First-principles data

Compound	System	Method	Remark	Result
Mn at the Ir/TaN coincidence phase boundary, (111) plane of Ir against the N-terminated (0001) plane of WC-type TaN	interfacial solute density of one atom per 1.02 nm², 16:13 surface cells in coincidence at 13.9°, TaN side strained by 2.7% and 2.7%	DFT-PBEsol	the same calculation in r2SCAN missed its lab check; an idealized interface, with no sites tried inside the TaN; the fracture surfaces are metastable	Rice-Wang change in the work of separation per solute atom (negative if embrittling) (solute on the Ir fracture surface) -0.61 eV
interstitial C at the Σ3 (111)[11̄0] symmetric tilt grain boundary in NiAl with the CsCl structure	A = 0.57 nm² per solute	DFT (r2SCAN)	not checked against measurements; the fracture surfaces are metastable	Rice-Wang change in the work of separation per solute atom (negative if embrittling) (solute left where the cleavage finds it) -0.23 eV; change in the work of separation per area (solute left where the cleavage finds it) -0.06 J/m²; free-surface segregation energy from an interstitial site in bulk NiAl (negative if bound) (solute left where the cleavage finds it) -1.55 eV
Sb in hcp Ru at the symmetric tilt grain boundary with boundary plane (101̄1) and rotation axis [12̄10]	A = 0.66 nm² per solute	RPBE	only its sign in r2SCAN was checked against measurements	Rice-Wang change in the work of separation per solute atom (negative if embrittling) (solute at its most stable site on either fracture surface) -2.83 eV
Ru on W sites at the (211) twin boundary in C11b WSi₂	A = 0.85 nm² per solute	RPBE	not checked against measurements	Rice-Wang change in the work of separation per solute atom (negative if embrittling) (solute at its most stable site on either fracture surface) -1.05 eV
Ga at the Mo(001)/TiN(001) coincidence interface	interfacial solute density of one atom per 0.79 nm², 8:9 surface cells in coincidence at 45°, TiN side strained by -0.7% and -0.7%	RPBE	the same calculation in r2SCAN missed its lab check; an idealized interface, with no sites tried inside the TiN	Rice-Wang change in the work of separation per solute atom (negative if embrittling) (solute on the Mo fracture surface) -0.34 eV
N at the coincidence interface of Rh(111) with N-terminated WC-type TaN(0001)	interfacial solute density of one atom per 1.00 nm², 16:13 surface cells in coincidence at 13.9°, TaN side strained by 1.5% and 1.5%	DFT-PBEsol	the same calculation in r2SCAN missed its lab check; an idealized interface, with no sites tried inside the TaN; the fracture surfaces are metastable	Rice-Wang change in the work of separation per solute atom (negative if embrittling) (solute on the Rh fracture surface) -1.78 eV
S_Mo substitutional defect at the coincidence-site interface of tetragonal-phase MoSi₂(110) and N-terminated WC-structured TaN(0001)	interfacial solute density of one atom per 0.71 nm², 4:9 surface cells in coincidence at 0.1°, TaN side strained by 2.8% and 2.5%	DFT (r2SCAN)	this method missed its lab check; an idealized interface, with no sites tried inside the TaN; the fracture surfaces are metastable; the host has moments that may be an artifact	Rice-Wang change in the work of separation per solute atom (negative if embrittling) (solute on the MoSi2 fracture surface) -3.14 eV; change in the work of separation per area (solute on the MoSi2 fracture surface) -0.71 J/m²
Sn substituting for Al at the coincidence interface of Al-terminated θ-CuAl2(001) with two sheets of graphene	one solute atom per 1.08 nm², matched at 3:20 surface cells, rotated by 15°, graphene strained by 3.5% and -0.4%	RPBE+D4	the same calculation in r2SCAN missed its lab check; an idealized interface, with no sites tried inside the graphene; its dispersion energy is unsure; its electronic state is unsure	Rice-Wang change in the work of separation per solute atom (negative if embrittling) (solute on the CuAl2 fracture surface) -0.03 eV
Zn at the fcc Rh Σ9 (114)[11̄0] symmetric tilt GB	A = 1.23 nm² per solute	DFT-PBEsol	only its sign in r2SCAN was checked against measurements; the fracture surfaces are metastable	Rice-Wang change in the work of separation per solute atom (negative if embrittling) (solute at its most stable site on either fracture surface) -0.68 eV
Ru substituting for Ni at the coincidence interface of NiAl(110) with bcc Ta(110)	one solute atom per 0.70 nm², matched at 2:3 surface cells, rotated by 0°, Ta strained by 0.1% and 0.1%	RPBE	the same calculation in r2SCAN missed its lab check; an idealized interface, with no sites tried inside the Ta; the conductor would break within itself first	Rice-Wang change in the work of separation per solute atom (negative if embrittling) (solute on the NiAl fracture surface) 0.23 eV
Pt segregated at the Σ5 (210)[001] symmetric tilt grain boundary in fcc Cu	A = 0.86 nm² per solute	DFT-PBEsol	only its sign in r2SCAN was checked against measurements	Rice-Wang change in the work of separation per solute atom (negative if embrittling) (solute left where the cleavage finds it) 0.72 eV
Ru at the coherent interface of Ir(111) with Ru(0001)	solute coverage 1 atom per 0.77 nm², 1:1 coincidence cell, 0° rotation, Ru strained 0.5% and 0.5%	RPBE	the same calculation in r2SCAN missed its lab check; an idealized interface, with no sites tried inside the Ru; the conductor would break within itself first	Rice-Wang change in the work of separation per solute atom (negative if embrittling) (solute on the Ru fracture surface) 1.29 eV
interstitial B at the WSi₂(110)/TaN(0001) coincidence interface (tetragonal WSi₂, Ta-terminated WC-type TaN)	interfacial solute density of one atom per 0.71 nm², 4:9 surface cells in coincidence at 0.2°, TaN side strained by 3.1% and 2.3%	DFT (r2SCAN)	this method missed its lab check; an idealized interface, with no sites tried inside the TaN; the host has moments that may be an artifact; the conductor would break within itself first	Rice-Wang change in the work of separation per solute atom (negative if embrittling) (solute on the TaN fracture surface) -0.74 eV; change in the work of separation per area (solute on the TaN fracture surface) -0.17 J/m²
P replacing Cu at the coincident-site interface formed by Al-terminated θ-CuAl₂(001) and N-terminated WC-type TaN(0001)	interfacial solute density of one atom per 1.08 nm², 3:15 surface cells in coincidence at 15°, TaN side strained by 0.1% and -3.7%	RPBE	the same calculation in r2SCAN missed its lab check; an idealized interface, with no sites tried inside the TaN; the conductor would break within itself first; the fracture surfaces are metastable	Rice-Wang change in the work of separation per solute atom (negative if embrittling) (solute on the CuAl2 fracture surface) -0.96 eV
vanadium at the coincidence interface of copper (111) with silicon-terminated 3C-SiC(111)	interfacial solute density of one atom per 0.72 nm², 13:9 surface cells in coincidence at 13.9°, SiC side strained by -1.4% and -1.4%	DFT-PBEsol	the same calculation in r2SCAN missed its lab check; an idealized interface, with no sites tried inside the SiC; the conductor would break within itself first	Rice-Wang change in the work of separation per solute atom (negative if embrittling) (solute on the Cu fracture surface) 0.81 eV
Re segregated at the Σ5 (210)[001] symmetric tilt grain boundary in bcc W	A = 0.90 nm² per solute	RPBE	only its sign in r2SCAN was checked against measurements	Rice-Wang change in the work of separation per solute atom (negative if embrittling) (solute left where the cleavage finds it) 0.15 eV